Computed values

gas-phase dissociation SiEt(OMe)2⁺ → Si(OMe)2 + C2H5⁺
functional: ωB97M-V//ωB97X-D3(BJ)
remark: not checked against measurements
ΔE of dissociation at 0 K: 3.63 eV

a-InGaZnO4 (low density, 5.24 g/cc), In atom (with a share of the trapped electrons; neighbours O at 2.06, 2.11 and 2.13 Å; nearest metal In at 2.86 Å; 5.0 Å from the defect) at interstitial H (charge -1; as a hydroxyl; nearest metals Zn at 2.4 Å, In at 2.6 Å, In at 3.0 Å, Ga at 3.2 Å and Ga at 3.2 Å)
functional: DFT-r2SCAN
remark: such values missed their lab check, which had only other elements; a learned potential made the glass; metals trap two of the electrons, and in HSE06 such forms are almost never as stable as charge +1; includes a lasting rearrangement of the glass
¹¹⁵In NQCC (C_Q): 302 MHz
electric field gradient asymmetry parameter: 0.54

adsorbate-free Cu2O(111), reaction Cu* + WCl6(g) → [1 W in Cu's place, with 5 Cl adsorbed]* + CuCl(g) at a top Cu atom (originally bonded to 1 O), 1.24 nm² supercell
functional: r2SCAN+rVV10
remark: not checked against measurements; a state may be metastable; its electronic state is in doubt; the new atom lies far from the old one's site
conversion energy ΔE_conv: -4.02 eV

NH2⁺ + Ga(NH2)2 + 2e⁻ fragmentation channel of gas-phase Ga(NH2)3 under electron impact
functional: r2SCAN-D4//ωB97X-D3(BJ)
remark: not checked against measurements
thermochemical onset at 0 K: 14.65 eV

InP (indium monophosphide), P vacancy defect (VP), net spin moment: 1 μB for charge +2, 0 μB for charge +1
functional: HSE06 + one-dimensional multiphonon theory
remark: one charge is never the lowest (negative U); one vibration describes it poorly; such values missed their lab check badly, and real capture can be far faster
direct non-radiative multiphonon capture cross-section for holes at 300 K, defect initially in charge state +1: 1e-18 cm²
direct non-radiative multiphonon capture cross-section for holes at 150 K, defect initially in charge state +1: 4.7e-21 cm²
direct non-radiative multiphonon capture cross-section for holes at 450 K, defect initially in charge state +1: 6.1e-18 cm²
direct multiphonon rate coefficient for hole capture at T = 300 K into the defect with initial charge q = +1: 1.5e-11 cm³/s
apparent activation energy Eσ for hole capture at charge +1, from the cross-section near 300 K: 0.14 eV

sp²-hybridized amorphous BN, reaction B-N + H2 → B-H + H-N of one molecule with one B-N bond, for one representative 1.44 Å B–N bond, attacked B coordinated by 3 N, leaving N by 3 B, at 110° and 119° to the breaking bond
functional: r2SCAN+rVV10
remark: this method missed its lab check on reaction energies; the glass is a bond-switching model
energy of reaction from the separated gas molecule and glass, negative when energetically favored: 0.45 eV

clean (100) surface of TiN, MoO2Cl2 adsorbed on a full inhibitor layer of thiophene (bound by thiophene → C4H3S* + ½ H2; 3.9 per nm²), surface cell area 1.78 nm²
functional: optB88-vdW//r2SCAN+rVV10
remark: not checked against measurements; its electronic state is in doubt
E_ads of the molecule (negative = bound): -1.60 eV

CNC(CH3)(O)NC* → CNC(CH3)NC* + O* on Rh(111)
functional: harmonic transition-state theory on RPBE//rev-vdW-DF2
log10 kf(200 °C) in s⁻¹: 9.6
log10 kf(300 °C) in s⁻¹: 10.2
log10 kf(400 °C) in s⁻¹: 10.7
log10 of the reverse rate coefficient in s⁻¹ per surface site at 300 °C, for unit coverages of the reacting species: -3.6